Calculated properties

Crystal & System & Method & Remark & Result \\
\hline
α-quartz SiO$_{2}$(0001), fully dehydroxylated, Si–O–Si bridged & etch step (*O)SiF3 + H2O(g) → *OH + SiF3(OH)(g) (H2O breaking the last Si-O back bond; once the site has reacted with 3 HF), lateral cell size: 1.44 nm² & transition-state theory on HSE06-D3(BJ)//r2SCAN+rVV10 with a CCSD(T) cluster correction & r2SCAN+rVV10 missed its lab check on barriers & log base 10 of the number of barrier crossings per second per open site from the gas at 25 °C and 1 Torr -13.8; log base 10 of the number of barrier crossings per second per open site from the gas at 250 °C and 1 Torr -7.1; log base 10 of the number of barrier crossings per second per open site from the gas at 600 °C and 1 Torr -3.3; log10 of the rate constant in s⁻¹ for reaction from the adsorbed state at 25 °C -11.6; log10 of the rate constant in s⁻¹ for reaction from the adsorbed state at 250 °C -1.5; log10 of the rate constant in s⁻¹ for reaction from the adsorbed state at 600 °C 3.9 \\
hydroxylated monoclinic HfO$_{2}$($\bar{1}$11) with 2.3×10¹⁴ cm⁻² terminal and 2.3×10¹⁴ cm⁻² bridging OH groups & reaction O-Zr(C5H5)(NMe2)2* + H2O → O-Zr(C5H5)(NMe2)(OH)* + HNMe2 (co-reactant's ligand exchange; following O-H* + ZrCp(NMe2)3 → O-Zr(C5H5)(NMe2)2* + HNMe2; the grafted Zr is bonded to two O of the surface), 1.31 nm² simulation cell & transition-state theory on ωB97M-V//r2SCAN+rVV10 & r2SCAN+rVV10 missed its lab check on barriers; a higher saddle may lie on the way; the barrier may be largely the molecule's release from another site & decadic logarithm of the rate per available site in 1/s, from the gas phase over the barrier, at 1 Torr and 300 °C -6.6; decadic logarithm of the rate per available site in 1/s, from the gas phase over the barrier, at 1 Torr and 400 °C -5.4; log10 of the rate constant in s⁻¹ from the adsorbed state at 100 °C -16.7; log10 of the rate constant in s⁻¹ from the adsorbed state at 200 °C -10.5; log10 of the rate constant in s⁻¹ from the adsorbed state at 300 °C -6.4; log10 of the rate constant in s⁻¹ from the adsorbed state at 400 °C -3.6 \\